Computed values

RuSn8 (space group P-62m) was studied in GGA-PBEsol, where its ΔH$_f$ equals -0.1 eV atom⁻¹.
Within WC, CoNi$_4$Cu$_5$ (space group C2/m) (remark: doubtful: it includes the strain energy of another functional's geometry) is found to have a ΔH$_f$ of 0.1 eV atom⁻¹.
InGaAl2Se6 (space group #8) was studied in PET-OMAD-S+D3(BJ) (machine-learned potential), where its ΔH$_f$ equals -0.6 eV atom⁻¹.
Within GGA-PBEsol, K$_2$Y$_2$Si$_2$SeS$_7$ (space group P1) is found to have a ΔH$_f$ of -1.4 eV atom⁻¹.
orthorhombic In$_2$W$_3$O$_{12}$ was studied in optB86b-vdW (remark: doubtful: it includes the strain energy of another functional's geometry), where its ΔH$_f$ equals -2.0 eV atom⁻¹.
Within SOGGA11, BaMgInGa$_3$ (space group P3m1) is found to have a ΔH$_f$ of -0.4 eV atom⁻¹.
Within r2SCAN+SOC, Zr$_2$Pt$_2$Ga (space group C2/c) (remark: doubtful: it includes the strain energy of another functional's geometry) is found to have a ΔH$_f$ of -1.0 eV atom⁻¹.
ordered NbTe$_{1.5}$Se$_{1.5}$ (space group Pm) was studied in HSE06+D3(BJ) (remark: doubtful: it includes the strain energy of another functional's geometry), where its ΔH$_f$ equals -0.6 eV atom⁻¹.
Hg$_8$N$_4$ICl$_3$ (space group P$\bar{3}$m1) was studied in HSE, where its ΔH$_f$ equals 0.1 eV atom⁻¹.
Within r2SCAN+D3(BJ)-ATM+SOC, Ca4IrCu (space group C2/c) (remark: doubtful: it includes the strain energy of another functional's geometry) is found to have a ΔH$_f$ of -0.2 eV atom⁻¹.
Within PET-OMAD-S (machine-learned potential), Cu7PtAu (space group Imm2) is found to have a ΔH$_f$ of -0.1 eV atom⁻¹.
LaCo4B4 (space group P42/n) was studied in MACE-MPA-0 (machine-learned potential), where its ΔH$_f$ equals -0.5 eV atom⁻¹.
Ta2W9Mo (space group P-3m1) was studied in HSE (remark: doubtful: it includes the strain energy of another functional's geometry), where its ΔH$_f$ equals -0.1 eV atom⁻¹.
Rb$_2$WClI$_3$Br$_2$ (space group Cm) was studied in r²SCAN, where its ΔH$_f$ equals -1.2 eV atom⁻¹.
Pd$_2$Cu$_9$Au$_3$ (space group I4/mmm) was studied in SevenNet-l3i5 (machine-learned potential), where its ΔH$_f$ equals 0.0 eV atom⁻¹.
SnGeSeTe (space group R3m) was studied in GGA-PBEsol, where its ΔH$_f$ equals -0.3 eV atom⁻¹.